aqueous [VOF2(HF)(H2O)2]⁺, distorted octahedral, singlet by ωB97M-V/SMD//B3LYP-D4 with no outer waters => lowest Wiberg bond order from V to F 0.81, highest Wiberg bond order from V to F 0.82, Wiberg bond order from V to HF 0.07, Wiberg bond order from V to oxo 2.23, lowest Wiberg bond order from V to water 0.35, highest Wiberg bond order from V to water 0.41
substrate-free Hf₀.₅Zr₀.₅O₂ film 6 cation layers thick, cut parallel to the (001) plane of the tetragonal P42/nmc crystal, Miller indices referred to a 3.6 × 3.6 × 5.2 Å cell, alternating Hf and Zr planes, 2×1 supercell, clean surfaces by one-shot HSE06 on r²SCAN+rVV10 orbitals and geometries (remark: not checked against measurements; it may have no barrier to the lower form; only metastable; the k-mesh can miss a band edge) => electron affinity (from the bulk band edge, mean of both faces) 2.90 eV
amorphous In-Ga-Zn oxide (In:Ga:Zn = 4:2:3), O atom (bonded to 3 In; 2.87 Å from the defect) at interstitial H (charge -1; as H on metal; nearest metals In at 1.7 Å, In at 2.4 Å, In at 3.1 Å, Zn at 3.3 Å and Zn at 3.6 Å) by r2SCAN (remark: not checked against measurements; a learned potential made the glass; usually not the lowest form at this charge; without the cell's charged background, about 0.2 eV higher per unit of positive charge; with the core hole its sign may differ) => initial-state O 1s binding-energy shift (relative to its element's mean in the defect-free film) -0.35 eV, initial-state O 1s binding-energy shift (relative to the same atom without the defect) -0.09 eV
F_O defect in a-In-Ga-O (In/Ga = 3/1), O site with O–In bonds of 2.06, 2.07 and 2.10 Å before defect formation, εF at the CBM, μ = ½E(F₂) and ½E(O₂) by HSE06 (remark: a learned potential made the glass; not checked against measurements; one site in one model; in a larger cell the conduction band may take its electrons) => formation energy (charge -1) 0.58 eV
β-Si₃N₄(0001) surface terminated with 6.0 NH₂ and 6.0 NH per nm², band of the Si-N stretch of NH2 bonded to Si (mixed with the motion of the slab's own bonds; 3 modes per cell) at the reacting site before the step N-H* + Hf(NMe2)4 → N-Hf(NMe2)3* + HNMe2, computational cell 1.5 nm² in area by r²SCAN+rVV10 (remark: such values missed their lab check in r2SCAN+rVV10) => harmonic wavenumber (intensity-weighted mean) 832 cm-1, harmonic wavenumber with D in place of H 789 cm-1
amorphous HfO₂ surface bearing 6.7 OH groups per nm², reaction [C4H10O3P]H* + Hf(MeCp)2Me(OMe) → [C4H10O3P]Hf(MeCp)2(OMe)* + CH4 (Hf(MeCp)2Me(OMe) = methoxo(methyl)bis(methylcyclopentadienyl)hafnium) at a full inhibitor layer of butylphosphonic acid (bound by BuPO3H2 + OH* → PC4H10O3* + H2O; 3.3 per nm²), at a gas pressure of 10 Pa, in a 1.19 nm² simulation cell by transition-state theory on optB88-vdW//r²SCAN+rVV10 (remark: not checked against measurements; one patch of a glass that a learned potential made; other bonds change too; with estimated vibrations) => log10 of the reverse rate constant in s⁻¹ (250 °C) 2.4
clean Pt(111), reaction [C5H14NSi]* + HfCl4 → Cl* + [C5H14NSi]HfCl3* at a full inhibitor layer of (dimethylamino)trimethylsilane (bound by SiMe3(NMe2) → SiC5H14N* + ½ H2; 1.8 per nm²), 1.67 nm² of surface per supercell by r²SCAN+rVV10 (remark: not checked against measurements; the top may be a constrained point on the way into the layer) => transition-state energy (relative to the separated reactants) -0.26 eV
B20 PdAl by RPBE (remark: not checked against measurements) => squared Drude plasma energy 17.6 eV²
cyclic CH₂CH₂CH₂CH₂CHCH adsorbed on Al-terminated Al₃Ti(110) by rev-vdW-DF2 (remark: this method missed its lab check) => adsorption energy (negative if bound) -0.58 eV, formation energy (against CH4(g) and H2(g)) 4.64 eV
MnP-type IrSi (Pnma), r2SCAN structure, axes b < a < c by r2SCAN (remark: the lattice has imaginary phonons at 295 K in one or more functionals) => mean Fermi velocity 5.06 ×10⁵ m/s
glassy InGaZnO₄, Ga atom (bonded to 5 O; 3.37 Å from the defect) at an O vacancy (charge +2; the missing O was bonded to 2 In and 1 Zn; nearest metals Zn at 2.1 Å, In at 2.2 Å, In at 2.4 Å, Ga at 3.1 Å and Ga at 3.4 Å) by LAK on r²SCAN geometries (remark: such values missed their lab check; a learned potential made the glass; the sign means little, as η is near 1) => quadrupole coupling C_Q of ⁷¹Ga -10.6 MHz
stack of α-In2Se3-type In2S3 (fourfold side down), α-In2Se3-type In2S3 (fourfold side up) and α-In2Se3-type In2S3 (fourfold side up) (bottom to top) in AbBcA BaCcB CbAaC stacking, registry given bottom first, anions in caps by rev-vdW-DF2 (remark: not checked against measurements; rough, as the gap is nearly or fully closed) => interlayer binding energy (per interface) 16.52 meV/Å², electrostatic potential step (vacuum above minus below) 1022.3 mV, out-of-plane 2D polarization (positive upward) 9.052 pC/m
clean (0001)-oriented α-Al₂O₃ surface, F atom (bonded to Cl; F-Cl 1.65 Å) of intact adsorbed ClF3, surface concentration Γ = 0.73 nm⁻² by r²SCAN+rVV10 (remark: at best metastable, as a reacted form is lower) => height above the adsorbate-free surface's top heavy atom 2.8 Å
amorphous In-Ga-Zn-O (In:Ga:Zn = 5:1:3), Zn atom (bonded to 4 O at 1.90 to 2.06 Å), quenched structure 3, no defects by HSE06 on r²SCAN geometries (remark: such values missed their lab check; a learned potential made the glass) => quadrupole coupling C_Q of ⁶⁷Zn 27.9 MHz
gaseous NiCl2(cod), name: dichloro(1,5-cyclooctadiene)nickel by ωB97M-V//ωB97X-D3(BJ) => Ni 3d share of the extra electron's orbital in the relaxed anion 81 %, Cl 3p share of the extra electron's orbital in the relaxed anion 13 %, root-mean-square radius of the extra electron's orbital in the relaxed anion 1.3 Å
Ge-substituted brookite TiO₂ (7 Ge replacing Ti per 8 formula units), a single unstressed quasi-random cell by LDA (remark: the same calculation in r2SCAN+rVV10 missed its lab check; these methods wrongly put other TiO2 phases below rutile; the brookite cell's phonons weren't tested) => energy relative to the rutile phase 146.2 meV per formula unit
the third transition state in the aqueous cleavage of the Si-N bond of SiF3-N(SiH3)2 (a cluster model of silicon nitride) by OH⁻, 3 further explicit waters, etchant at 1 mol/L, associative path; at this point: Si-N breaks and 2 H transfers by B3LYP-D4/C-PCM => Si-N distance (bond to the leaving group) 1.955 Å, magnitude of the imaginary frequency 1019 cm-1
CH3CH2CHC adsorbed on Si-terminated ZrSi2(021) (axes c < a < b) by RPBE//rev-vdW-DF2 (remark: the same calculation in rev-vdW-DF2 missed its lab check) => formation energy (against CH4(g) and H2(g)) 4.43 eV
CuAu-ordered GaAlAs2 (P-4m2), Ge on Al's site, an ordered alloy by DD-RSH-CAM (remark: a lower state may be missing; a charge may not be stable; this method missed its lab check on levels) => zero phonon line (hole capture at charge 0) 1.82 eV, relaxation energy (hole capture at charge 0) 0.20 eV, mean phonon energy (hole capture at charge 0) 28 meV, lower bound on the Huang Rhys factor (hole capture at charge 0) 7.2, classical barrier to nonradiative capture (hole capture at charge 0) 3.26 eV, emission peak if radiative (hole capture at charge 0) 1.62 eV
TS of the silylation Ta(CH₃)₃Cl₂(g) + SiH₄(g) → Ta(SiH₃)(CH₃)₂Cl₂(g) + CH₄(g), reaction path with spin multiplicity 1 by ωB97X-D3(BJ) => magnitude of the imaginary frequency 959 cm-1, Ta-H distance (additional bond between the two reactants) 1.87 Å, Ta-H Mayer bond order (additional bond between the two reactants) 0.29, total Hirshfeld charge on the first reactant's atoms -0.07 e
the gas-phase dissociative electron attachment e⁻ + NOI → NO⁻ + I by CCSD(T)//ωB97X-D3(BJ) (remark: not checked against measurements) => thermochemical threshold energy at 0 K 0.59 eV
reaction iPr-dad* → 2 CH3CH(CH3)NCH* on Ni/Si-terminated NiSi(111), iPr-dad: 1,4-diisopropyl-1,4-diazabutadiene by optB88-vdW//rev-vdW-DF2 (remark: the same calculation in rev-vdW-DF2 missed its lab check; the barrier may be too low, as DFT didn't follow the whole path) => energy of the transition state relative to the gas-phase reactant -2.89 eV
SiBr₂I₂* on Si-terminated t-WSi₂(112) by rev-vdW-DF2 (remark: this method missed its lab check; an adsorbate has partly split; a pose with a barely broken bond is lower; some starts fell apart, so it may be short-lived) => adsorption energy (negative if bound) -1.26 eV, formation energy (against HBr(g), SiH4(g), HI(g) and H2(g)) -4.08 eV
bixbyite In₂O₃, point defect Mn_In, charge +1, spin 3/2, on the In site with 6 O at a mean 2.18 Å, about S6 symmetry, nucleus: Mn with 6 O at 1.96 Å, part of the defect and with the most spin by r²SCAN on HSE06 geometries => net spin on the atom (in its Voronoi cell) 2.982 electrons
Br-covered Cu(100) (3.9 Br atoms per nm² on the terrace), etch step *CuBr + *Br → CuBr2(g) (the Cu is an adatom, and takes Br from the terrace), periodic surface cell, 1.01 nm² in area by rev-vdW-DF2//r²SCAN+rVV10 (remark: not checked against measurements; its electronic state is in doubt; the open-shell product is less sure) => reaction energy (to the separated products) 3.20 eV, desorption energy of the gaseous product 3.33 eV
phosphosilicate glass (PSG) with P:Si = 1:8 (Si₃₂P₄O₇₄ model), reaction P-O + H2O → P-OH + H-O of one molecule with one P-O bond, averaged over 3 representative bonds by PBE0-D3(BJ) on r²SCAN+rVV10 geometries (remark: the same calculation in r2SCAN+rVV10 missed its lab check on reaction energies; the glass is a bond-switching model) => reaction energy (from the free gas and the empty glass, negative if favourable) 0.21 eV
gaseous HfI2 by PBE0-D3(BJ) => energy of the triplet relative to the singlet 17.9 kJ/mol
interstitial H in amorphous Ga-Zn-O with an Ga/Zn atomic ratio of 5/1, q = +1, H attached to an O that binds Zn at 1.98 Å, Ga at 2.11 Å and Ga at 2.18 Å, with the second-nearest O 2.11 Å from H by r2SCAN (remark: a learned potential made the glass; this method's wavenumbers just missed their lab check) => harmonic O-H stretch wavenumber 3684 cm-1, O-H bond length 0.969 Å, Bader charge of H 0.59 e
N dangling-bond defect (two Si back bonds) near the nitrogen-incorporated SiO₂/Si(110) interface, 0.3 Å into the amorphous SiO2 from interface 2, total charge +1, reaction: N-H + H in a bond of the channel → bare N + H2 by HSE06 (remark: one path at one site in one model; the atom ends bonded to another, not bare; not checked against measurements) => reaction energy (final less initial state) 0.55 eV
Si–N bond-breaking reaction of Si(NH₂)₃-N(SiH₃)₂ (a cluster representing silicon nitride) with HF and acetic acid in water, 3 additional explicit water molecules, 1 M preassociated etchant, associative pathway by r²SCAN-D4/SMD//B3LYP-D4 (remark: this method missed its lab check; the change with temperature is unreliable; probably overstates the barrier, as another protonated group would leave first; another path, with a much lower barrier, may be taken instead; ωB97M-V's Si-N barriers are far below those from measured etch rates) => log10 of the Eyring rate per bond in s⁻¹ (80 °C, 1 mol/L of preassociated etchant) 0.5
polar orthorhombic (Pca21) ZrO2 with Lu on 6.25% of the cation sites and compensating vacancies on 1.56% of the O sites, (001) film at -2% biaxial strain, one quasi-random Zr30Lu2O63 cell, single domain, axis 1 the long one and 3 along the polarization as counted from fluorite by r²SCAN+rVV10 (remark: not checked against measurements; functionals disagree widely) => piezoelectric constant d33,f of a clamped film (along its normal) -2.04 pm/V
the gas-phase dissociative electron attachment e⁻ + Cu(O2CH)2 → Cu(O2CH)⁻ (rearranged) + O2CH by r²SCAN-D4//ωB97X-D3(BJ) (remark: not checked against measurements) => thermochemical threshold energy at 0 K 2.32 eV